Calculated properties

crystal	symmetry	theory	E_f [eV atom⁻¹]	observed
ScBa3Te5	P6_3/mcm, hexagonal	r²SCAN+rVV10	-1.82	-
Sc4Rb2O7	P-31m, trigonal	r²SCAN	-3.27	-
Cd2Au	P6_3/mmc, hexagonal	r²SCAN	-0.16	-
stannite CdCu2SiTe4	I-42m, tetragonal	r²SCANh	-0.29	-
Si(NH2)2F2	C2/m	r²SCAN+D4	-1.43	-
Ni2Se	Cmcm	r²SCAN	-0.19	-
TiMgLi2O4	I-4m2, tetragonal	r²SCAN+rVV10	-2.91	-
huntite-type terbium gallium borate	-	r²SCAN	-2.60	-
Ga2AgLi2	R-3m, rhombohedral	r²SCAN	-0.26	-
Na6Ge2S7	C2/c, monoclinic	r²SCAN	-1.10	-
BaCu2SnSe4	P3121	r²SCAN	-0.87	-
VYbO3	P-1, triclinic	r²SCAN+U	-3.10	-
Al2Fe3B2	Cmmm, orthorhombic	r²SCAN	-0.27	-
rhombohedral barium cyanamide	-	r²SCAN	-0.89	BaCN2 (phase not stated): formation enthalpy -63.6 kcal/mol, or -0.689 eV/atom (298 K)
Sn2Pt7Tm	I4/mmm, tetragonal	r²SCAN	-0.70	-
SrAgAs	P63/mmc	r²SCAN	-0.93	-
Hf3UN4	R-3m, rhombohedral	r²SCAN	-1.84	-
BeZn4S5	I-4, tetragonal	r²SCAN	-1.02	-
PdSrTeO6	P312, trigonal	r²SCAN+rVV10	-1.59	-
Al6Pd5	P-3m1, trigonal	r²SCAN	-0.84	-
SnNa4	I4/m, tetragonal	r²SCAN	-0.18	SnNa4 (phase not stated): formation enthalpy -21 kcal/mol, or -0.182 eV/atom (298 K)
NbW5	Cmmm	rev-vdW-DF2	-0.05	-
Nb2OsB2	P4/mnc	r²SCAN	-0.67	-
Co3ZrSi2	C2/m, monoclinic	r²SCAN+rVV10	-0.61	-